Simulation summary

Calculations on Pt2Mo-type Ni₂V (space group No. 71) with MACE-MPA-0 (machine-learned potential) (remark: without LO-TO splitting) yield a top optical phonon of 236 cm⁻¹.

With PET-OMAD-S (machine-learned potential), we obtain for Ga₂ZrGe (space group No. 139) (remark: without LO-TO splitting) a top optical phonon of 246 cm⁻¹.

Calculations on ThCr2Si2-type Rh₂SrAs₂ (uniaxial strain ∥ [001]: +1.2%) with CHGNet 0.3.0 (machine-learned potential) (remark: without LO-TO splitting) yield a top optical phonon of 219 cm⁻¹.

Calculations on Ga₄TeSeS₂ (space group No. 160) with HSE06+D3(BJ) (remark: without LO-TO splitting) yield a top optical phonon of 338 cm⁻¹.

With DFT (r2SCAN), we obtain for MoCrTa₄Ti₄ (space group No. 2) (-2.4% equibiaxial strain in (001)) (remark: without LO-TO splitting) a top optical phonon of 259 cm⁻¹.

With DFT (r2SCAN), we obtain for YFrSe₂ (space group No. 166) (uniaxial strain ∥ [112̄0]: +0.8%) (remark: without LO-TO splitting) a top optical phonon of 201 cm⁻¹.

Calculations on BSi2P (space group I-42d) (at 6 GPa) with DFT-PBEsol (remark: without LO-TO splitting) yield a top optical phonon of 807 cm⁻¹.

Calculations on InMg₃Ge₈ (space group No. 166) with DFT-PBEsol (remark: without LO-TO splitting) yield a top optical phonon of 257 cm⁻¹.

With DFT-PBEsol, we obtain for Bi₂LaLi₂Na (space group No. 164) (remark: without LO-TO splitting) a top optical phonon of 336 cm⁻¹.

Calculations on V₂GaYO₈ (space group No. 82) with DFT (r2SCAN) (remark: without LO-TO splitting) yield a top optical phonon of 857 cm⁻¹.

Calculations on KAuBr2 (space group P63/mmc) (on the lattice of KAuCl2) with DFT-PBEsol (remark: without LO-TO splitting) yield a top optical phonon of 279 cm⁻¹.

Calculations on stannite-type InMn₂CuSe₄ (space group No. 121) ((001)-plane biaxial strain: -2.25%, cell clamped out of plane) with hybrid DFT (HSE06) (remark: without LO-TO splitting) yield a top optical phonon of 241 cm⁻¹.